DFT results

[r2SCAN+rVV10] vacuum-separated HfO2 (101) slab containing 8 cation planes and constructed from the non-centrosymmetric orthorhombic structure (space group Pca2_1), polarization along c, fluorine substituted for oxygen 2:1 on both surfaces, 3 O replaced per surface per 36 Å² cell (remark: not checked against measurements; it may have no barrier to the lower form; only metastable): mean bond length of F bound to 3 cations (inside the film) = 2.25 Å, mean Bader charge of F bound to 3 cations (inside the film) = -0.79 e, mean bond length of F bound to 4 cations (inside the film) = 2.38 Å, mean Bader charge of F bound to 4 cations (inside the film) = -0.80 e